compound & symmetry & functional & remark & calculated band-gap energy [eV] \\
\hline
K3Ag2Br7 & I4/mmm & HSE06 & - & 0.00 \\
SrCaLa$_{2}$Se$_{4}$ & P2/m & HSE06 & - & 0.00 \\
Bi6PuO12 & R-3 & HSE06 & - & 3.21 \\
Rb$_{3}$CeTb$_{2}$S$_{6}$ & C2/m & r2SCAN+rVV10 & 4f levels left out & 0.74 \\